DFT results

low-density amorphous structure of InGaZnO4 at 5.24 grams per cubic centimetre, mean spectrum of 32 random O atoms, defect-free, 1 eV broadening, energy scale calibrated to ZnO's measured peak / r2SCAN with half a core hole (remark: not checked against measurements; a learned potential made the glass) / O K-edge peak absorption cross section (single peak): 0.99 Mb